{"formula": "silicon diffusion along the Σ9 (114)[11̄0] symmetric tilt grain boundary in bcc Mo", "xc": "RPBE", "remark": "the same calculation in r2SCAN missed its lab check", "ΔE_sub of Si relative to the most stable Si state there [eV]": 0.00, "energy of the Si_Mo–V_Mo pair relative to the most stable Si state there [eV]": 1.46, "E(Si interstitial or interstitialcy) − E(most stable Si state there) [eV]": 0.83}